compound, symmetry, case, theory, remark, result
GaP, -, "nitrogen-oxygen pair (N_P–O_P), charge +1, atom: O with 3 Ga at 2.01 Å, part of the defect", r²SCAN, -, Bader charge of O (ground state) -1.18 e
Re interstitial in a-Zr41Si11N48, -, "largest interstitial voids as initial sites, relaxed, arithmetic mean over sites", r²SCAN, not checked against measurements; a learned potential made the glass, solution energy (against bulk Re) 1.73 eV
"thermal Mo ALD on Mo(321) using sequential pulses of CpMo(CO)2(allyl), O2 and H2", -, "doses: 10 Pa for 2 s then 100 Pa for 10 s then 100 Pa for 10 s, with 5 s purges", a mean-field microkinetic model on r2SCAN+rVV10//rev-vdW-DF2 (worse than guessing on published processes), "this model missed its lab check; every site acts as a step edge in the model; the precursor already loosens a ligand as it lands; the model has no sink for the precursor's carbon, so any that stays limits growth; saturation is unsure, as dense layers rebuild the surface; self-limited growth, with solid MoO2 favoured", net Mo growth per cycle (200 °C) 3.1 atoms/nm²; net Mo growth per cycle (300 °C) 2.4 atoms/nm²
"In-Ga-Zn oxide (amorphous, 1:2:1 metal atomic ratio)", -, "Zn atom (neighbours O at 1.95, 1.96, 2.01 and 2.06 Å; nearest metal Zn at 3.00 Å), sample 8, generated by quenching, no defect introduced", HSE06 ΔSCF on r2SCAN geometries, not checked against measurements; a learned potential made the glass, core-level Zn 2p binding-energy shift (relative to its element's mean in the defect-free film) 0.19 eV
gaseous MoCl4(OEt), -, name: tetrachloro(ethoxo)molybdenum, G0W0@ωB97X-D3(BJ)//ωB97X-D3(BJ), not checked against measurements, "binding energy of occupied level 7 (counted from the highest, with levels of like energy grouped) 11.9 eV; binding energy of occupied level 8 (counted from the highest, with levels of like energy grouped) 12.5 eV; binding energy of occupied level 9 (counted from the highest, with levels of like energy grouped) 12.7 eV; binding energy of occupied level 10 (counted from the highest, with levels of like energy grouped) 12.9 eV; binding energy of occupied level 11 (counted from the highest, with levels of like energy grouped) 13.3 eV; binding energy of occupied level 12 (counted from the highest, with levels of like energy grouped) 13.6 eV"
Cl/Rh(110) (single adatom), -, -, transition-state theory on RPBE with PBEsol's prefactor, the same calculation in r2SCAN+rVV10 missed its lab check on barriers, rate per path of hopping in the easiest direction (25 °C) 2.4e+07 s⁻¹; rate per path of hopping in the easiest direction (100 °C) 2.9e+08 s⁻¹; rate per path of hopping in the easiest direction (250 °C) 4.9e+09 s⁻¹; rate per path of hopping in the easiest direction (400 °C) 2.3e+10 s⁻¹
amorphous oxide of Ga and Zn in the atomic ratio 1:2, -, O vacancy (charge +2), r²SCAN, not checked against measurements; a learned potential made the glass; with the core hole its sign may differ; most sites include a lasting rearrangement of the glass, "scatter (1σ) of the initial-state O 1s binding-energy shift (among 31 sites, each averaged over the O within 4 Å of the defect, relative to the same atoms without it) 0.17 eV"
TaN, P-6m2, "dissolved Ir, rich limits set by the pure elements or spontaneous vacancies, ignoring other compounds", PBEsol on r2SCAN geometries, not checked against measurements, "equilibrium activation energy of diffusion as an interstitial, from its most stable site (Ta-rich) 9.66 eV; equilibrium activation energy of diffusion as an interstitial, from its most stable site (N-rich) 12.32 eV"
Ni3Si, Pm-3m, "L12, (111)[11-2] shear, remaining stress components relaxed to zero", r²SCAN, -, strain energy (at 1.4% shear strain) 0.7 meV/atom; strain energy (at 3.5% shear strain) 3.9 meV/atom
amorphous In-Ga-Zn oxide (In:Ga:Zn = 2:1:2), -, "O atom (bonded to 2 Ga and 1 Zn at 1.81 to 1.98 Å), defect-free, quenched sample 5", r²SCAN, "such values missed their lab check; a learned potential made the glass; the sign means little, as η is near 1", quadrupole coupling C_Q of ¹⁷O -4.53 MHz; field-gradient asymmetry η 0.95
aqueous complexation reaction [Ti(H2O)6]³⁺ + SO4²⁻ = [Ti(SO4)(H2O)5]⁺ + H2O, -, "ligand, in any protonation state: sulfate", ωB97M-V/SMD//B3LYP-D4 with 12 explicit outer waters, this method missed its lab check; the method's mean absolute error on like measurements is 2.5 log units, log10 of the binding constant at 25 °C 5.5; standard Gibbs energy of reaction at 25 °C -31.3 kJ/mol
the gas-phase reaction Hf(CH3O)(MeCp)2(CH3) + Si(O)(OSiH3)2 → Hf(OSi(OSiH3)2(cyclo[C(CH3)CHCHCHCH]))(CH3O)(MeCp)(CH3), -, "second reactant: a molecular model of a silanone, which is an Si=O; surface modeled: silica", ωB97M-V//ωB97X-D3(BJ), -, Eckart tunneling factor at the highest transition state (100 °C) 1; Eckart tunneling factor at the highest transition state (200 °C) 1; Eckart tunneling factor at the highest transition state (300 °C) 1; Eckart tunneling factor at the highest transition state (400 °C) 1
amorphous oxide of Ga and Zn in the atomic ratio 2:1, -, "Ga atom (neighbours O at 1.82, 1.85, 1.90 and 1.91 Å; nearest metal Ga at 3.02 Å; 2.16 Å from the defect) at an O vacancy (charge +2; the missing O was bonded to 2 Ga and 2 Zn; nearest metals Ga at 2.2 Å, Zn at 2.4 Å, Ga at 2.4 Å, Zn at 2.7 Å and Zn at 2.8 Å)", HSE06 ΔSCF on r2SCAN geometries, "not checked against measurements; a learned potential made the glass; without the cell's charged background, about 0.2 eV higher per unit of positive charge", core-level Ga 2p binding-energy shift (relative to its element's mean in the defect-free film) 0.71 eV
"V_O filled by one H in amorphous Sn-Zn-O, Sn:Zn = 2:1", -, mean value over the sites, HSE06 (relaxed in HSE06), a learned potential made the glass; not checked against measurements, "lowest single-hop barrier (charge +1, H moves among the metals) 1.91 eV"
amorphous SiO2 film surface carrying 4.1 fluorine atoms per nm², -, "ligand transfer F* + GeCl4 → Cl* + GeFCl3, which hands Cl to a top Si atom (originally bonded to 3 O and 1 F), cell area 1.45 nm²", ωB97M-V//r2SCAN+rVV10, "r2SCAN+rVV10 missed its lab check on barriers; one patch of a glass that a learned potential made; the surface is metastable, as it has a lower form", "activation barrier (from the adsorbed state) 2.14 eV; transition-state energy (relative to the separated reactants) 1.55 eV; reverse barrier (from the adsorbed products) 1.11 eV; overall barrier (largest rise from any state to a later one, desorption included) 2.14 eV"
N/Nb(110) (single adatom), -, -, GGA-PBEsol, the same calculation in r2SCAN+rVV10 missed its lab check on barriers, hopping diffusion barrier in the easiest direction 1.292 eV
4H-SiC, P63mc, "Ga on Si's site next to S on C's site, in its lowest form at each charge", HSE06, not checked against measurements, "relaxation volume (charge +1, Fermi level at the valence band top) 13.1 Å³; relaxation volume (charge +1, Fermi level at the conduction band bottom) 13.5 Å³; slope of the formation energy with tensile biaxial strain in the (001) plane (charge +1, Fermi level at the valence band top) -374 meV/%; slope of the formation energy with tensile strain under uniaxial stress along [100] (charge +1, Fermi level at the valence band top, minimum over orientations) -162 meV/%; slope of the formation energy with tensile strain under uniaxial stress along [100] (charge +1, Fermi level at the valence band top, maximum over orientations) -141 meV/%"
water-induced rupture of the Si–Si bond in the model SiGe cluster SiF3-Si(SiH3)(GeH3)2 in aqueous medium, -, "associative route in pure H₂O, 3 explicit waters in addition to the reactants", ωB97M-V/SMD//B3LYP-D4, this method missed its lab check, electronic energy of the reactant complex relative to the separated reactants -28.0 kJ/mol; electronic energy of the first transition state relative to the separated reactants (Si-O forms and H transfer) 9.8 kJ/mol; electronic energy of the intermediate relative to the separated reactants (adduct) -46.6 kJ/mol; electronic energy of the second transition state relative to the separated reactants (Si-Si breaks and 2 H transfers) 25.4 kJ/mol; electronic energy of the product complex relative to the separated reactants -118.2 kJ/mol
wurtzite ZnO with Ce on 4.17% of the cation sites and compensating vacancies on 4.17% of the cation sites, -, "stress-free, one quasi-random Zn44Ce2O48 cell, uniform polarization reversal through the layered hexagonal structure", GGA-PBEsol, the same calculation in r2SCAN+rVV10 missed its lab check; includes an atom's hop to another site; real films switch at far lower fields, intrinsic coercive field from the path's steepest slope (forward) 18.0 MV/cm; intrinsic coercive field from the path's steepest slope (backward) 18.0 MV/cm
"HfO2:Ce (Pca2₁, Ce on 12.5% of cation sites)", -, "film orientation (001), 0% biaxial strain, single quasi-random Hf28Ce4O64 supercell, lowest unconstrained path located for switching 32 formula units", GGA-PBEsol, not checked against measurements, switching barrier 40.5 meV per formula unit
O vacancy with 2 N in place of 2 O beside it near the interface of amorphous Al2O3 on amorphous InGaZnO4, -, distance from interface 1 into the amorphous Al2O3: 1.2 Å, TASK, one site in one model; one charge is only metastable; the glass itself may hold the carrier; includes a wider rearrangement of the stack; an unsure charge correction; the same calculation in HSE06 missed its lab check, transition level above valence band of amorphous InGaZnO4 (+5/+4) -0.03 eV
antiferrodistortive SrTiO3, -, "cadmium-on-titanium substitution (Cd_Ti), net magnetization 1 μB (q = -1), 0 μB (q = -2)", HSE06 + one-dimensional multiphonon theory, "one charge is never the lowest (negative U); depends on the cell's size; may include a distortion of the host itself; such values missed their lab check badly, and real capture can be far faster", direct multiphonon capture cross-section at 300 K (electron capture at charge -1) 1.2e-20 cm²; direct multiphonon capture cross-section at 150 K (electron capture at charge -1) 1.2e-21 cm²; direct multiphonon capture cross-section at 450 K (electron capture at charge -1) 6.8e-20 cm²; direct multiphonon capture coefficient at 300 K (electron capture at charge -1) 1.4e-13 cm³/s; activation energy of the capture cross-section near 300 K (electron capture at charge -1) 0.11 eV
a-Si:H with 10 at.% H (H12Si108 model), -, "reaction Si-H + NH3 → Si-NH2 + H2 of one molecule with one Si-H bond, a single Si–H bond, 1.51 Å, chosen for a low product, whose attacked Si has 1 H and 3 Si nearest neighbours and whose leaving H has 1 Si", PBE0-D3(BJ) on r2SCAN+rVV10 geometries, not checked against measurements; a learned potential made the glass; some cells of the glass have a lower form, energy of the molecule beside the bond before it reacts (relative to the free gas and the empty glass) -0.07 eV
S-substituted polar orthorhombic HfO2 (Pca2_1) with S on 6.25% of the anion sites, -, Hf32O60S4 cell at its equilibrium lattice parameters, GGA-PBEsol, not checked against measurements, lattice constant a 5.280 Å; lattice constant b 5.101 Å; lattice constant c 5.059 Å